Computed values

DFT-PBEsol run on SrMg2P2O8 in P-3 finished: lowest optical phonon frequency at Γ (imaginary shown as negative) = 70.48 1/cm, orientationally averaged electronic relative permittivity εr,∞ = 2.485, orientationally averaged refractive index in the long-wavelength limit = 1.577, double refraction (ne − no) = 0.004